Calculated properties

Within AM05, Hg on the Cd site in D019 Mg₀.₂₅Cd₀.₇₅ (1 in 18) (remark: doubtful) is found to have a DOS within ~0.4 eV of E_F of 0.287 states/eV per atom. PbSi₂Ge₃ (space group #156) (under +0.75% of biaxial strain in the (0001) plane ({111} on the underlying cubic axes)) was studied in WC, where its DOS within ~0.4 eV of E_F equals 0.143 states/eV per atom. Bi on the Sb site in CuMnSb (space group #119) (1 in 8) was studied in PBEsol, where its DOS within ~0.4 eV of E_F equals 0.407 states/eV per atom, its total magnetization of the cell equals 0.001 Bohr magnetons and its largest single-site spin moment (m_max) equals 3.850 Bohr magnetons. Cl on the O site in ordered Cd₀.₅Zn₀.₅O (space group #166) (25% Cl) was studied in r2SCAN, where its DOS within ~0.4 eV of E_F equals 0.075 states/eV per atom. Within r2SCAN, Ta₂NbMoC₃ (space group #6) is found to have a DOS within ~0.4 eV of E_F of 0.353 states/eV per atom and an excess enthalpy over a mechanical mixture of R3m Ta₂Nb₂C₃ and R3m Ta₂Mo₂C₃ of -6.804 meV/atom. The neutral C vacancy (next to 1 B) in Nb₆BC₃ (space group #5) (30-atom cell) was studied in PBEsol, where its DOS within ~0.4 eV of E_F equals 0.401 states/eV per atom. Within optB88-vdW, the neutral Mo vacancy (site 1 of 2) in WMo₂VS₈ (space group #8) (24-atom cell) is found to have a DOS within ~0.4 eV of E_F of 0.292 states/eV per atom. Within revPBE, Zn substituting for Ga in ScGaSb2 (space group R-3m) (25% Zn) is found to have a DOS within ~0.4 eV of E_F of 0.642 states/eV per atom.